When Rb3Pd9Ge4Si2 (Cmcm) is calculated with DFT-r2SCAN, the net spin moment is 0.0 Bohr magnetons per atom.
When tetragonal NaCu<sub>4</sub>O<sub>5</sub> (I4/m, #87) is calculated with DFT-PBEsol, the D<sub>calc</sub> is 6.24 g/cm³ and the electronic DOS g(E<sub>F</sub>) is 0.56 per eV per atom.
We ran DFT-r2SCAN on monoclinic Ag<sub>3</sub>SiO<sub>4</sub> (C2/c, #15) and found that its shear modulus of elasticity is 18 GPa and its Young's modulus of elasticity is 52 GPa.
We ran DFT-r2SCAN on monoclinic Ta<sub>21</sub>Se<sub>4</sub>S<sub>3</sub> (C2/m, #12) and found that its net spin moment is 0.0 Bohr magnetons per atom.
We ran r²SCAN+rVV10 on a (21-30)-oriented surface of trigonal Al<sub>3</sub>SbTe<sub>6</sub> (P-31c, #163) (remark: may be polar) and found that its surface energy γ is 0.3 J/m^2.
We ran an optimally tuned hybrid on CaAl2C2 (P-3m1) and found that its calculated bandgap is 1.6 eV.
When rhombohedral Ca<sub>2</sub>HfN<sub>2</sub> (R-3m, #166) is calculated with r²SCAN+rVV10, the interlayer sliding barrier is 2.08 meV Å⁻² and the sliding energy barrier (higher value if there are two interlayer gaps) is 2.08 meV Å⁻².
We ran DFT-r2SCAN on a (201)-oriented surface of orthorhombic LaIrO<sub>3</sub> (Pnma, #62) and found that its surface energy γ is 1.4 J/m^2.
We ran DFT-PBEsol on rhombohedral TaNb<sub>2</sub>AuC<sub>2</sub>S (R3m, #160) and found that its shear modulus of elasticity is 87 GPa and its Young's modulus of elasticity is 229 GPa.
When monoclinic NiNbO<sub>4</sub> (C2/m, #12) is calculated with DFT-r2SCAN, the average volume per atom is 12 Å3/atom.
When monoclinic MgTi<sub>3</sub>V<sub>2</sub>Si<sub>2</sub>O<sub>16</sub> (C2/m, #12) is calculated with DFT-HSE06, the calculated bandgap is 3.8 eV.
When monoclinic Ba<sub>7</sub>Cu<sub>8</sub>PdSi<sub>16</sub>O<sub>48</sub> (Cm, #8) is calculated with DFT-HSE06 (remark: the magnetic order is undecided), the net spin moment is 0.0 Bohr magnetons per atom.